Compound, Symmetry, Method, Remark, Density of states within about 0.4 eV of the Fermi level [states/eV per atom], Highest zone-centre vibration of the computed cell [cm⁻¹]
tungsten trisulfide, "Pmma, no. 51", HSE06, doubtful: it relaxed to a cell whose proportions differ from the given one's by over 8%, 0.154, 571.0